Simulation summary

CaRbH2F (P4/mmm), antimony dopant on a calcium site, 1 in every 6 substituted / r2SCAN / net spin moment of the cell: 0.998 μB / largest spin moment on one atom: 0.249 μB
ditantalum nitride (Ta2N) (P-31m), neutral interstitial hydrogen atom, 27-atom host supercell, N-rich regime / SevenNet-0 (machine-learned potential) / formation energy: 0.6 eV
intermetallic BaPtIn3 (I4mm), (100)-oriented surface, 9.5 Å thick layer / rev-vdW-DF2 / work function: 3.8 eV
MgCd5STe5 (P3m1), Bi substituting for S, 1 in 4 / r2SCAN / lattice constant a: 4.573 Å / lattice constant c: 22.33 Å / mean distance from the doped site to its 4 nearest neighbours: 2.914 Å / change in volume per atom: 1.663 %
ZrAg2Sr2Se3S2 (C2/m) / BLYP (remark: doubtful: it includes the strain energy of another functional's geometry) / formation energy: -1.4 eV per atom
ZnCd4SeTe4 (Cm), neutral tellurium vacancy (site 1 of 4), 30-atom simulation cell / HSE06 / theoretical widest gap near the Fermi level: 1.338 eV / theoretical gap between filled and empty levels: 1.338 eV
Mg2CdZnTe4 (magnesium cadmium zinc telluride) (Cm) / MACE-MPA-0 (machine-learned potential) / shear modulus (Hill average): 13.77 GPa / Young's modulus (Hill average): 36.68 GPa / highest zone-centre vibration of the computed cell: 241.9 cm⁻¹ / energy of mixing from Cd3ZnTe4 and Mg3ZnTe4 in the Cm structure: 6.489 meV/atom / Poisson's ratio (Hill average): 0.332 / longitudinal speed of sound in a polycrystal: 3.490 km/s
Cs2Rb2OBr2 (I4/mmm), Cl substituting for O, 1 in 5 / PBEsol / substitution energy: 0.0 eV
eitelite MgNa2C2O6, boron dopant on a carbon site, 1 in every 8 substituted / PBEsol / net spin moment of the cell: 1 μB / largest spin moment on one atom: 0.225 μB
intermetallic FePt2Au (R-3m), (11-20)-oriented surface, 6.9 Å thick layer / HSE12s / theoretical band gap: 0.0 eV
intermetallic Zr6MnPb2 (P-62m) / optPBE-vdW / density of states within about 0.4 eV of the Fermi level: 1.086 states/eV per atom
intermetallic NbCo2Ni (R-3m), (0001)-oriented surface, 18.5 Å thick layer / r2SCAN / work function: 5.0 eV
intermetallic Au2Ni3Sn2 (R-3m), neutral nickel antisite on the gold site, 28-atom simulation cell / r2SCAN / density of states within about 0.4 eV of the Fermi level: 0.534 states/eV per atom
intermetallic Zr5Fe4Co (P4/mmm) / PBEsol (remark: without LO-TO splitting) / highest zone-center phonon frequency: 262 cm⁻¹
YRu6P4 (P-6m2), neutral P vacancy (9-fold site), 33-atom cell, from the pure elements / MS0 (remark: doubtful: it includes the strain energy of another functional's geometry) / formation energy: 5.5 eV
CoGaGe (cobalt gallium germanide) (P4/nmm) / SevenNet-0 (machine-learned potential) / bulk modulus: 123 GPa
Zr3GaN (zirconium gallium nitride) (Cmcm), (110)-oriented surface, 6.4 Å thick layer / HSE06 / work function: 3.4 eV
BaSrO2 (P-6m2), (11-20) surface, 5.5 Å film / r2SCAN / ionization potential: 2.3 eV
Zr2Fe3Si (zirconium iron silicide) (P6_3/mmc) / PBEsol / formation energy: -0.6 eV per atom
SrCaMg8Ge6 (strontium calcium magnesium germanide) (I4/mmm) / r2SCAN / volume: 22 Å³ per atom
intermetallic LaAg2Zn (R-3m), (10-10)-oriented surface, 7.9 Å thick layer / HSEsol+SOC (remark: doubtful: it includes the strain energy of another functional's geometry) / surface energy: 0.9 J/m²
intermetallic Ag3Al (P-6m2), (11-20)-oriented surface, 8.7 Å thick layer / r2SCAN+SOC / density of states within about 0.2 eV of the Fermi level: 0.302 states/eV per atom
cubic copper chromite, neutral oxygen self-interstitial, 28-atom supercell, referenced to the pure elements / r2SCAN / formation energy: 2.1 eV
melilite-type MnSr2Ge2O7, neutral oxygen vacancy (site 3 of 3), 48-atom simulation cell / HSE06 / mean outward shift of the defect site's first shell of neighbours: -0.260 Å / largest shift of a host atom: 0.332 Å